According to DFT-r2SCAN, Ti4C3O (Cmmm) has a rigidity modulus of 189 GPa, a Young's modulus E of 455 GPa, a Poisson ratio (ν) of 0.21, a mass per unit volume of 5.05 g cm⁻³, a bulk modulus under hydrostatic loading of 257 GPa and an AU of 0.01. According to r2SCAN+rVV10, Zn2(O2)F4 (C2/m) has a bulk modulus divided by modulus of rigidity of 2.15, a longitudinal acoustic velocity of 3.32 km s⁻¹, a vt of 1.78 km s⁻¹, a vm of 1.99 km s⁻¹, a characteristic Debye temperature Θ of 239 K and a minimum lattice thermal conductivity of 0.63 W/(m K). At the r2SCAN+rVV10 shifted to the HSE06 gap level, C7H5NO5Sr (P-1) shows a n (λ = 589 nm, E at 41° to a) of 1.55, a principal refractive index at 589 nm (37° from b) of 1.93 and an index of refraction at 589 nm for light polarized 36° from the c-axis of 1.97. According to DFT-r2SCAN, Cu5Al6 (Immm) has an elastic stiffness C44 of 65.6 GPa, an elastic stiffness C55 of 0.5 GPa and an elastic stiffness C66 of 73.5 GPa. At the DFT-r2SCAN level, Cu4Au5Al (P4/mmm) shows an absorption cross section per unit volume of a small sphere in water from 400 to 700 nm of 25 μm²/μm³ and an absorption cross section per unit volume of a small sphere in water from 700 to 1350 nm of 1.5 μm²/μm³. According to r2SCAN with spin–orbit coupling, Hf6MnIn2 (P-62m) has a Mn orbital moment for magnetization along the c axis of -0.042 Bohr magnetons and a Mn orbital moment for magnetization along the a axis of -0.040 Bohr magnetons. At the r2SCAN with spin–orbit coupling level, As2O3 (P42/n) shows a spin-orbit-induced spin splitting in the valence band of 0.00 meV, a valence-band spin-splitting coefficient α of 0.00 eV Å, a conduction-band spin splitting Δc of 0.00 meV and a spin-splitting coefficient αCB of 0.00 eV Å. According to DFT-r2SCAN, Fe3ZnN (R-3m) has a slope of ln(magnetic moment) vs. ln(volume) of 0.91 and a bulk modulus under hydrostatic loading of 166 GPa. According to DFT-r2SCAN, Cd2(PO4)(OH) (P-1) has an average Cd Bader charge of 1.39 e, an average H Bader charge of 0.61 e, an average P Bader charge of 3.86 e and an average O Bader charge of -1.45 e. At the DFT-r2SCAN level, Zr5RuSb3 (P63/mcm) shows a reflectance at 450 nm of 51 %, a reflectance at 550 nm of 53 %, a reflectance at 633 nm of 53 % and a reflectance at 650 nm of 53 %. At the DFT-r2SCAN level, Pd6PtSi (R-3) shows an absorptive part ε2 of the interband dielectric function averaged from 800 to 2500 nm of 50. According to DFT-r2SCAN, La(H2PO2)3 (P-1) has a first-neighbor distance r(H–P) of 1.40 Å, a first-neighbor distance r(P–O) of 1.51 Å and a first-neighbor distance r(La–O) of 2.45 Å. According to DFT-r2SCAN, Y3HfPd12 (P4/mmm) has an average Y Bader charge of 1.73 e, an average Hf Bader charge of 1.85 e and an average Pd Bader charge of -0.59 e. According to r2SCAN+rVV10, Ba3Ca2Sb4 (C2/m) has a calculated electronic band gap of 0.00 eV. According to DFT-r2SCAN, Ba3Rh4Zn2 (C2/m) has an electric field gradient Vzz at Zn of 8.78 ×10²¹ V/m², a ηQ(Zn) of 0.45, a modulus of the zinc nuclear quadrupole coupling e²Qq/h of 25.9 MHz and a frequency of the uppermost Zn NQR line of 7.49 MHz. At the r2SCAN+rVV10 level, Sn3O2F2 (Pnma) shows an electron effective mass along the b axis of 0.95 m0, an electron effective mass along the a axis of 1.0 m0 and an electron effective mass along c of 1.5 m0. According to DFT-r2SCAN, Ni9AlSb2 (P4/mmm) has a modulus of the antimony nuclear quadrupole coupling e²Qq/h of 31.5 MHz and a frequency of the uppermost Sb NQR line of 9.46 MHz. According to DFT-r2SCAN, Zr5AlPb2 (I4/mcm) has a nearest-neighbour spacing d(Al–Al) of 2.79 Å, a nearest-neighbour spacing d(Zr–Zr) of 2.79 Å, a first-neighbor distance r(Zr–Al) of 2.91 Å and a first-neighbor distance r(Zr–Pb) of 2.98 Å. At the DFT-r2SCAN level, Lu3Ni8Al (P63/mmc) shows a nearest-neighbour spacing d(Ni–Ni) of 2.41 Å, a first-neighbor distance r(Ni–Al) of 2.42 Å and a first-neighbor distance r(Lu–Ni) of 2.81 Å. According to DFT-r2SCAN, MnPtPaO6 (C2/c) has a first-neighbor distance r(Mn–O) of 1.94 Å, a first-neighbor distance r(Pt–O) of 2.02 Å and a first-neighbor distance r(Pa–O) of 2.11 Å. At the r2SCAN+rVV10 level, V4SbTe8 (F-43m) shows a heat of formation of -0.42 eV/atom. According to DFT-r2SCAN, BaZn2Ge2 (I4/mmm) has a product of resistivity and electron mean free path along the least favourable axis of 24.0 ×10⁻¹⁶ Ω m². According to DFT-HSE06, TiTaMoO6 (P-31c) has a calculated direct gap Eg^dir of 2.43 eV. According to DFT-r2SCAN, Cd3(BO3)2 (P-1) has a ⟨V_Bader⟩(Cd) of 15.3 Å³, a ⟨V_Bader⟩(B) of 1.6 Å³ and a ⟨V_Bader⟩(O) of 14.3 Å³. According to DFT-r2SCAN, Sr2CaPtO6 (P21/c) has a density of states at the Fermi energy of 0.38 per eV per atom. At the DFT-r2SCAN level, CsTmP4O12·6H2O (C2/c) shows an energy separation between the two highest valence bands of 0.00 eV. According to DFT-r2SCAN, NbIr4Al5 (P4/mmm) has a heat of formation of -0.91 eV/atom. At the DFT-r2SCAN level, Y2Pt4Ga3Ge (P-4m2) shows an electric field gradient Vzz at Y of 4.84 ×10²¹ V/m², a ηQ(Y) of 0.27, an electric field gradient Vzz at Ge of -3.02 ×10²¹ V/m², a ηQ(Ge) of 0.00, a modulus of the germanium nuclear quadrupole coupling e²Qq/h of 14.3 MHz and a frequency of the uppermost Ge NQR line of 2.38 MHz. According to DFT-HSE06, CsRbPtS2 (Imm2) has a calculated direct gap Eg^dir of 2.90 eV, a bandgap calculated with spin–orbit coupling (SOC) of 2.39 eV and a calculated lowest direct energy gap with spin–orbit effects of 2.87 eV. At the DFT-r2SCAN level, LiAgGeO3 (Pnma) shows a heat of formation of -1.50 eV/atom. According to DFT-r2SCAN, ScV4Mn5 (P4/mmm) has a magnetization of 0.38 T and a DOS spin polarization at EF of -27 %. According to r2SCAN+rVV10, C14H12O5S (P-1) has an average electron effective mass of 20.00 m0.